Compound; Symmetry; Functional; Result
BiSb7Te12; C2/m; r2SCAN+rVV10; "bulk over shear modulus 1.55; longitudinal sound speed 2.97 km/s; transverse sound speed 1.75 km/s; mean sound speed 1.94 km/s; Debye temperature 180 K; minimum lattice thermal conductivity 0.35 W/(m K)"
AgCrZrS4; P2/m, monoclinic; r2SCAN meta-GGA; "electron density of states mass 1.9 m_e; effective density of conduction states at 300 K 6.3e+19 per cm³; distance to the next conduction band of its spin 0.00 eV; hole mass 0.66 m_e; hole density of states mass 0.84 m_e; effective density of valence states at 300 K 1.9e+19 per cm³"
TiMo3B4; Amm2, orthorhombic; r2SCAN meta-GGA; "reflectance (450 nm) 48 %; reflectance (550 nm) 54 %; reflectance (633 nm) 56 %; reflectance (650 nm) 56 %"
AgMgCr2O8; C2/m; r2SCAN meta-GGA; formation energy -1.7 eV/atom
Sr2GaN; Pnma, orthorhombic; r2SCAN+rVV10; "mean Bader basin volume (Sr) 20.6 Å³; mean Bader basin volume (Ga) 37.5 Å³; mean Bader basin volume (N) 17.9 Å³"
C4H4N6S2; C2/c, monoclinic; r2SCAN+rVV10; "field gradient Vzz (S) -29.5 ×10²¹ V/m²; field gradient's asymmetry (S) 0.58; quadrupole coupling size (S) 49.6 MHz; highest NQR line (S) 26.1 MHz"
Li2Ni12P7; P-6; r2SCAN meta-GGA; "plasma frequency 2.71 eV; rms Fermi velocity 2.52 ×10⁵ m/s; resistivity times mean free path 19.1 ×10⁻¹⁶ Ω m²; lowest plasma frequency 2.26 eV; highest plasma frequency 3.44 eV; resistivity times mean free path along best axis 12.3 ×10⁻¹⁶ Ω m²"
LiTl2LaCl6; P21/c, monoclinic; r2SCAN+rVV10; "energy above hull 58 meV/atom; cohesive energy 3.86 eV/atom; density 4.59 g/cm³; formation energy with spin-orbit coupling -1.980 eV/atom"